Simulation summary

## yttria (Y2O3) in R-3c
PBE results
energy of formation: -3.6 eV per atom
measured: Y2O3 (Ia-3): formation enthalpy -1900 kJ/mol (298 K)

## BiSbSeTe2 in R3m, two-dimensional (2D) nanosheet, 1-layer slab
optB86b-vdW results
remark: doubtful: it includes the strain energy of another functional's geometry
energy of formation: -0.2 eV per atom